Ga2TiO5 (space group C2/c), +1.6% [010] uniaxial strain, lateral dimensions fixed by PET-MAD-S 1.6 (machine-learned potential) => energy relative to the unstrained cell 2.788 meV/atom, uniaxial stress, positive in tension 5.498 GPa
LaSr4 (space group R-3m) by r2SCAN => density 3.141 g/cm³, mean distance to the nearest neighbour 4.107 Å, lattice constant a 4.153 Å, lattice constant c 51.95 Å, mean distance from the La site to its 12 nearest neighbours 4.115 Å
ZnSnO3 (space group Pca21) by PBEsol => mean electron mass 0.15 electron masses
Zn2PBr, sheet, uniaxial ε = -0.75% along the shortest lattice translation by HSE06@PBE => calculated smallest direct gap 1.200 eV
YGa2AlN4 (space group R3m) by r2SCAN+SOC (remark: doubtful) => hole mass (harmonic mean over directions) 0.557 m_e
PtZnO2 (space group P4/nmm), -2.25% biaxial strain in the (001) plane, other dimensions held by SCAN (remark: doubtful) => hole mass (harmonic mean over directions) 0.426 m_e
ordered AlP0.5As0.5 (space group R3m), at p = 8 GPa by GW (G0W0 from PBE) => calculated band gap 1.94 eV
MoS2 (space group P2_1/m) by r2SCAN+D3(BJ) => density 4.882 g/cm³, mean distance to the nearest neighbour 2.405 Å, lattice constant a 5.700 Å, lattice constant b 3.207 Å, lattice constant c 11.97 Å, β of the conventional cell 95.36 ° [expt.: MoS2 (hexagonal, molybdenite, P63/mmc): density 5.06 g/cm³ (288 K)]
ordered Zr0.5Hf0.5O2 (space group C2/m) by PBEsol => lowest optical phonon at the zone centre (negative if imaginary) 69.65 cm⁻¹
Mn3PtTe4 (space group C2/m), treated as non-magnetic by r2SCAN+rVV10 => density of states within about 0.4 eV of the Fermi level 0.944 states/eV per atom
ScInNb2S4Se4, sheet, +1% biaxial strain in its plane by PBE => mean distance to the nearest neighbour 2.504 Å, height between the outermost atoms 3.098 Å, shortest distance from S to its first shell of neighbours 2.347 Å, longest distance from S to its first shell of neighbours 2.755 Å
LuScTi2O7 (space group C2/m) by SevenNet-l3i5 (machine-learned potential) => bulk modulus 131 GPa